formula & symmetry & case & theory & remark & result & lab value \\
\hline
HfWRuC & P-6m2 & Re on the W site, sublattice concentration 1/8 & SevenNet-l3i5 (machine-learned potential) & - & substitution energy E$_{sub}$ 0.44 eV & - \\
Li$_{2}$IrSi$_{3}$ & P6$_{3}$/mmc & - & GGA-PBEsol & - & electronic density of states near the Fermi level (within about 0.4 eV) 0.282 states/eV per atom & - \\
Sr$_{3}$LaTaAl$_{3}$O$_{12}$ & Amm2 & Sn on the Al site (site 2 of 2), sublattice concentration 1/6 & r2SCAN+SOC & - & electronic density of states near the Fermi level (within about 0.4 eV) 0.324 states/eV per atom & - \\
Zn$_{5}$Se$_{3}$Te$_{2}$ & R3m & neutral Se-on-Te antisite defect (site 1 of 2), 40-atom cell, chemical potentials of the pure elements & PET-OMat-S (machine-learned potential) & - & E$_{form}$ -0.53 eV & - \\
Fe$_{4}$Si$_{3}$Ge$_{5}$ & C2 & - & optPBE-vdW & - & computed electronic band gap 0.00 eV & - \\
(100) B19′ NiTi surface & - & t$_{film}$ = 11.3 Å & HSE06 hybrid DFT & - & computed electronic band gap 0.00 eV & bulk NiTi (martensite, P21/m): band gap 0 eV (metallic, no gap) \\
(001) Fe$_{4}$Pd$_{4}$Ni surface & I4/mmm & t$_{film}$ = 7.2 Å & HISS & - & computed electronic band gap 0.00 eV & - \\
Sc$_{4}$SbP$_{2}$S & Cmmm & - & r2SCAN meta-GGA & - & mass density 4.095 g/cm^3; ⟨d$_{NN}$⟩ 2.676 Å; a-axis lattice constant 7.710 Å; b 10.86 Å; length of lattice vector c 3.831 Å; average bond length from Sb to its 6 closest atoms 2.800 Å & - \\
Sn12GeSiO16 & P3m1 & neutral Sn interstitial, 30-atom cell & r2SCAN meta-GGA & - & computed largest energy gap near the Fermi level 1.927 eV; computed energy gap between occupied and unoccupied states 0.000 eV & - \\
ZnPb$_{3}$S$_{4}$ & Pm-3m & - & GGA-PBEsol & - & electronic density of states near the Fermi level (within about 0.4 eV) 0.177 states/eV per atom; G$_{VRH}$ 33.13 GPa; Hill-averaged Young's modulus 84.64 GPa; ν (Hill average) 0.278; longitudinal sound speed in the polycrystalline material 3.909 km/s; aggregate shear-wave velocity V$_{S}$ 2.169 km/s & - \\
Hg2Zn6S5Se3 & R3m & As substituting for Se (site 1 of 3), 1 in 9 & r2SCAN+D3(BJ) & doubtful & total spin magnetic moment of the cell 0.250 μB; maximum local spin moment 0.062 μB & - \\
SrPdAuGa$_{2}$ & Cmme & - & r2SCAN meta-GGA & doubtful: this method may have relaxed the cell to another structure than the given one & electronic density of states near the Fermi level (within about 0.4 eV) 0.457 states/eV per atom & - \\
Zr$_{3}$NbTe$_{8}$ & R-3m & nanosheet, 2 layers thick & r2SCAN+D3(BJ) & doubtful & electronic density of states near the Fermi level (within about 0.2 eV) 0.255 states/eV per atom & - \\
Ir$_{2}$Pt & Cmcm & Co on the Pt site, sublattice concentration 1/12 & r2SCAN meta-GGA & - & electronic density of states near the Fermi level (within about 0.4 eV) 1.079 states/eV per atom; spin polarization around the Fermi energy 2.01 %; maximum local spin moment 2.142 μB & - \\
(110) PtIn$_{5}$ surface & I4/mcm & t$_{film}$ = 7.0 Å & GGA-PBEsol & - & electronic density of states near the Fermi level (within about 0.2 eV) 0.506 states/eV per atom & - \\
(001) Pt$_{6}$Ni$_{5}$P surface & Immm & t$_{film}$ = 11.5 Å & r2SCAN+rVV10 & doubtful: it includes the strain energy of another functional's geometry & γ$_{surf}$ 2.45 J/m² & - \\